DFT results

Crystal; Symmetry; experimental value; Functional; Remark; E_f [eV/atom]
cubic Cu₃Ge; Pm3̄m; -; r²SCAN; -; 0.03
Sc2Pd3Sn2; R3m; -; DFT-LDA; -; -0.91
InGa2Al2P5; Imm2; -; AM05; -; -0.41
tetragonal RuCo₄Al₅; P4/mmm; -; r²SCAN; -; -0.57
Mg3IrGa3Ge2; P-62m; -; GGA-PBEsol; -; -0.32
orthorhombic SrCaHgF₆; Imm2; -; SevenNet-0 (machine-learned potential); -; -3.06
Ca3PdAs4; Immm; -; HSE; -; -1.00
orthorhombic BaAg₂SiS₄; I222; -; SCAN; doubtful: it includes the strain energy of another functional's geometry; -1.08
monoclinic Lu₄N₂S₂Se; C2/m; -; HSE; -; -2.03
hexagonal YZn₃As₃; P6₃/mmc; -; SevenNet-0 (machine-learned potential); -; -0.54
Ca2Co2AgAuGe4; C222; -; optB86b-vdW; "not the ground state; doubtful: it includes the strain energy of another functional's geometry"; -0.32
cubic LiMgPtSb; F4̄3m; -; TM; -; -0.59
CoSb2-type RhP₂; -; -; PET-MAD-S 1.6 (machine-learned potential); doubtful: it relaxed to a cell whose proportions differ from the given one's by over 8%; -0.47
2H-WTe2; P63/mmc; WTe2 (Pmn21): formation enthalpy = -38 kJ/mol (single crystal, 298.15 K, fluorine combustion calorimetry); rVV10; -; 0.03
rhombohedral ordered In₀.₆Ga₀.₄P₀.₄Sb₀.₆; R3m; -; r²SCAN; -; -0.21
trigonal ordered In₀.₃₇₅Ga₀.₆₂₅As; P3m1; -; PET-OMat-S (machine-learned potential); -; -0.26
Si3C; R-3m; -; RPA@r2SCAN; doubtful: it includes the strain energy of another functional's geometry; 0.30
trigonal ordered InP₀.₇₅As₀.₂₅; P3m1; -; DFT-LDA; -; -0.19
HfNbZnC; P-3m1; -; SevenNet-l3i5 (machine-learned potential); -; -0.47
hexagonal LaN; P6₃/mmc; LaN (Fm-3m): formation enthalpy = -72 kcal/mol (298 K); GGA-PBEsol; -; -1.16
orthorhombic SrYZn₄; Immm; -; GGA-PBEsol; -; -0.27
monoclinic Ag₂TiS₃; Cc; -; r²SCAN; -; -0.80
Y3ScAu4; P4/mmm; -; PET-OMat-S (machine-learned potential); -; -0.86
orthorhombic ordered Al₀.₇₅Ga₀.₂₅P₀.₂₅As₀.₂₅Sb₀.₅; Amm2; -; HSE; -; -0.39
hexagonal Zr₆Si₂Al; P6̄2m; -; SCAN; -; -0.58
cubic CaMgIn₂; Fm3̄m; -; HSE; doubtful: it includes the strain energy of another functional's geometry; -0.33
hexagonal YHfPt₄Ge₂; P6̄m2; -; MS2; doubtful: it includes the strain energy of another functional's geometry; -0.95
trigonal ordered TaWS₃.₅Se₀.₅; P3m1; -; r2SCAN+rVV10; -; -0.91
tetragonal SrAgSn₃; I4mm; -; MACE-MPA-0 (machine-learned potential); -; -0.34
In3YSb2Te6; Cm; -; rMS-RPBEl; doubtful: it includes the strain energy of another functional's geometry; -0.41
monoclinic SrTiP₂O₈; C2/m; -; r2SCAN+D3(BJ)-ATM; -; -2.98
tetragonal LaYV₂O₈; I4̄m2; -; AM05; -; -3.09